The (001) face of orthorhombic CTiZr (Imma, orthorhombic) was studied in PBEsol, where its surface formation energy equals 2.03 J/m2.
Within r²SCAN, the (101) face of tetragonal zinc tin antimonide (I-42d, tetragonal) (remark: may be polar) is found to have a surface formation energy of 0.60 J/m2.
Within r²SCAN, the (101) face of orthorhombic Ge3Y (Cmcm, orthorhombic) (remark: perhaps lowered by a distortion) is found to have a surface formation energy of 0.98 J/m2.
The (20-1) surface of Sc5GeSe5 (C2/m) was studied in r2SCAN+rVV10, where its surface formation energy equals 0.77 J/m2.